DFT results

We ran hybrid DFT (HSE06) on LaSm3N4 (Pm-3m) (remark: doubtful: the cell and its end members may not have kept one structure) and found that its energy of mixing from SmN and LaN in the Fm-3m structure is -434.2 meV/atom.